Calculated properties

Compound; Space group; Case; Method; Remark; Result
Mg5Zn7Ge6O24; P1; -; SevenNet-l3i5 (machine-learned potential); -; volume 14 A^3/atom
Cd6S5Se; Pmmm; As-on-S substitution (site 3 of 3), 1 in 20; MACE-MPA-0 (machine-learned potential); -; substitutional energy 1.4 eV
α-ZrNCl; Pmmn; sheet, 1 layer; TM; -; me* 0.34 m0
Ba2Pd2LiAgZn2; Pm; -; MGGAC; -; near-Fermi-level density of states (DOS, window half-width ≈ 0.4 eV) 0.481 states/eV per atom
FeAuSb4; P21/c; -; DFT-HSE06; -; near-Fermi-level density of states (DOS, window half-width ≈ 0.4 eV) 0.373 states/eV per atom
Ti4AuIn3; P4/mmm; Al-on-In substitution (site 2 of 2), 1 in 12; DFT-r2SCAN; -; substitutional energy -0.3 eV
Sr2Au2Ge3; P21/m; As-on-Ge substitution (9-fold site), 1 in 12; DFT-HSE06; -; near-Fermi-level density of states (DOS, window half-width ≈ 0.4 eV) 0.224 states/eV per atom
Ti6PtNiSi8; Pm; neutral Ti vacancy (site 3 of 6), 32-atom cell; SCAN+rVV10; -; near-Fermi-level density of states (DOS, window half-width ≈ 0.4 eV) 0.551 states/eV per atom
Sn8Ge4Pb3Si; Pm; -; DFT-PBEsol; -; "density 6.177 g/cm^3; average nearest-neighbor distance ⟨dNN⟩ 2.674 Å; lattice parameter a 7.765 Å; lattice parameter b 4.457 Å; c lattice constant 14.89 Å; β angle of the conventional unit cell 99.70 deg"
Zr10Ga6C; P-31m; Ti substituting for Zr (site 3 of 3), 5% Ti; DFT-r2SCAN; -; near-Fermi-level density of states (DOS, window half-width ≈ 0.4 eV) 0.751 states/eV per atom
TiPtCuAl; F-43m; (110) surface, 4.3 Å film; DFT-HSE06; -; near-Fermi-level density of states (DOS, window half-width ≈ 0.2 eV) 0.527 states/eV per atom
Mg5PdCu4; P4/mmm; (110) surface, 4.4 Å film; r2SCAN+SOC; doubtful: it includes the strain energy of another functional's geometry; specific surface energy 1.0 J/m²
BaCo2P2O8; P-3; -; DD-RSH-CAM; -; "calculated largest gap near EF 7.436 eV; calculated energy separation between the highest filled and lowest empty states 7.436 eV; largest atomic spin magnetic moment 2.723 μ_B"
LaY2Fe9; R-3m; neutral antisite Fe on the Y sublattice, 36-atom cell, from the pure elements; SCAN+rVV10; doubtful: it includes the strain energy of another functional's geometry; formation enthalpy 0.2 eV
millerite (nickel monosulfide); R3m; (11-20)-oriented surface, 18.8 Å film; DFT-r2SCAN; -; near-Fermi-level density of states (DOS, window half-width ≈ 0.2 eV) 0.388 states/eV per atom
CuAl2-type dichromium boride; -; -; HISS; -; near-Fermi-level density of states (DOS, window half-width ≈ 0.4 eV) 0.359 states/eV per atom
HfMoN2; P-6m2; neutral antisite N on the Mo sublattice, 32-atom cell; DFT-r2SCAN; -; "mean outward displacement of first-shell atoms from the defect site 0.257 Å; maximum host-atom displacement 0.866 Å"
HfTi2GeO8 (001) surface; Immm; 9.8 Å film; DFT-PBEsol; -; calculated bandgap energy 1.5 eV
TiRu5Si4; P4/mmm; -; GAM; -; near-Fermi-level density of states (DOS, window half-width ≈ 0.2 eV) 0.211 states/eV per atom
NaSmSe2 (11-20) surface; R-3m; 8.4 Å film; DFT-PBEsol; -; "average nearest-neighbor distance ⟨dNN⟩ 2.839 Å; extent of the slab's atomic coordinates along the surface normal 6.418 Å; minimum interatomic distance 2.787 Å"
Rb2P2MnS6 (010) surface; P21/c; 6.1 Å film; DFT-r2SCAN; -; E_vac − E_VBM 4.3 eV
ecandrewsite (zinc metatitanate); -; Pb-on-Ti substitution, 1 in 8; vdW-DF-cx; doubtful: it includes the strain energy of another functional's geometry; substitutional energy 8.1 eV
MoIr3Al2; P4/mmm; (110) surface, 6.1 Å film; DFT-r2SCAN; -; near-Fermi-level density of states (DOS, window half-width ≈ 0.2 eV) 0.644 states/eV per atom
VHfNbC3; P3m1; neutral vanadium vacancy, 24-atom cell, from the pure elements; DFT-r2SCAN; -; formation enthalpy 5.9 eV